Calculated properties

amorphous InGaZnO4 of low density (4.75 g/cm³), O atom (bonded to 3 Ga; 1.71 Å from the defect) at interstitial H (charge +1; as a hydroxyl; nearest metals Ga at 2.3 Å, Ga at 2.6 Å, In at 2.7 Å, Ga at 2.9 Å and Ga at 3.1 Å) by r²SCAN (remark: not checked against measurements; a learned potential made the glass; includes a lasting rearrangement of the glass; without the cell's charged background, about 0.2 eV higher per unit of positive charge; with the core hole its sign may differ) -> initial-state O 1s binding-energy shift (relative to its element's mean in the defect-free film) 0.37 eV, initial-state O 1s binding-energy shift (relative to the same atom without the defect) 0.94 eV
amorphous In-Ga-Zn-O (In:Ga:Zn = 1:1:2), O atom (bonded to 1 Ga and 2 Zn; 2.86 Å from the defect) at an O vacancy holding two H (charge 0; as two H on metals; the missing O was bonded to 2 In and 2 Zn; nearest metals Zn at 1.8 Å, In at 2.2 Å, In at 2.4 Å, Zn at 3.0 Å and Ga at 3.4 Å) by r²SCAN (remark: not checked against measurements; a learned potential made the glass; with the core hole its sign may differ) -> initial-state O 1s binding-energy shift (relative to its element's mean in the defect-free film) -0.65 eV, initial-state O 1s binding-energy shift (relative to the same atom without the defect) 0.01 eV